DFT results

When atomic C adsorbed on Al-terminated γ-TiAl(110) precovered with 15.3 Al per nm² (1.37 nm² cell) is calculated with rev-vdW-DF2 (remark: this method missed its lab check on clean surfaces), the formation energy (reference species: CH4(g), H2(g)) is 1.22 eV and the ΔΔE_ads vs. clean surface (positive = weaker binding) is -0.02 eV. When the In_{Ga}-Vac_{Ga} associate in gallium(III) nitride (charge -1, spin 1, about Cs symmetry, nucleus: N with 3 Ga at 1.92 to 1.93 Å, with the most spin, mean of 2 alike) is calculated with HSE, the ¹⁴N Fermi contact hyperfine constant is 19.1 MHz, the axial part b of the ¹⁴N hyperfine interaction (A∥ = a_iso + 2b) is 19.0 MHz, the ¹⁴N nuclear quadrupole coupling constant is 4.03 MHz, the η_EFG is 0.04, the atomic spin population (Voronoi partitioning) is 0.835 electrons and the net s-electron spin within the atom's projector augmented-wave sphere is 0.024 electrons. When water attack facilitated by H3PO4(aq) on the SiN_x model cluster Si(NH2)2F-NH2 with rupture of the Si–N bond (3 further explicit waters, etchant at 1 mol/L, associative path) is calculated with ωB97M-V/C-PCM//B3LYP-D4 (remark: this method missed its lab check; another of the molecules may react from a side branch more easily; ωB97M-V's Si-N barriers are far below those from measured etch rates), the Δ‡G at 25 °C (greatest increase from the reactants or any preceding local minimum) is 56.5 kJ mol⁻¹ and the log10 of the per-bond transition state theory rate in s⁻¹ at 25 °C in 1 M etchant is 2.9. When the point defect Ge_{Zn} in zinc blende ZnS (space group #216) (net spin 0 μB at charge +2 and 1 μB at charge +1) is calculated with DD-r2SCAN (remark: such values missed their lab check), the vertical emission energy for radiative electron capture at charge state +2 is 1.17 eV, the vertical photoionisation energy for electron release from charge state +1 is 2.90 eV, the E_em for hole capture at q = +1 (vertical, if radiative) is 1.04 eV and the vertical optical ionization energy, hole to the valence band, initial charge state +2 is 2.77 eV.